Calculated properties

L12 PbPt3 in Pm-3m, cubic was studied in rVV10 (remark: without LO-TO splitting), where its top zone-centre optical mode equals 140 cm⁻¹.
AsGa3N2 in I-4m2, tetragonal was studied in DFT-PBEsol, where its DOS near E_F (about ±0.2 eV) equals 0.104 states/eV per atom, its intraband plasma frequency ω_p (isotropic average) equals 1.839 eV, its bare in-plane plasma frequency ω_p,ab equals 2.035 eV, its intraband plasma energy for polarisation parallel to the c axis equals 1.365 eV, its ρ × λ (directional average) equals 63.32 10⁻¹⁶ Ω m² and its basal-plane ρλ equals 47.99 10⁻¹⁶ Ω m².